Computed values

When a Si dangling bond (backed by three O) near the interface of SiO2 on Si(001) (3.1 Å into the amorphous SiO2 from interface 1, total charge 0, reaction: Si-Cl + H2O → Si-OH + HCl) is calculated with HISS (remark: one path at one site in one model; the products have a lower arrangement; not checked against measurements), the E_final − [E(isolated neutral passivated site) + E(H2O, gas)] is -0.18 eV.

When an As–As bonded As dangling bond with two further Ga back-bonds, close to the Al2O3-on-As-terminated GaAs(001) interface (1.6 Å into the GaAs from interface 2, the lower As-terminated (001) face of GaAs against Al2O3, total charge 0, reaction: As-H + H2O → As-OH + H2) is calculated with RPBE (remark: one path at one site in one model; an end point may not be fully relaxed; not checked against measurements), the E_final − [E(isolated neutral passivated site) + E(H2O, gas)] is 0.63 eV.

We ran r2SCAN+rVV10 on a threefold-coordinated Si atom with one dangling bond and three Si neighbours, near the interface between HfO2 and Si(001) (0.7 Å into the Si from interface 2, the lower (001) face of Si against HfO2, total charge 0, reaction: Si-H + H2O → Si-OH + H2) (remark: one path at one site in one model; an end point may not be fully relaxed; the path dips below its end; not checked against measurements) and found that its E_final − [E(isolated neutral passivated site) + E(H2O, gas)] is -1.74 eV.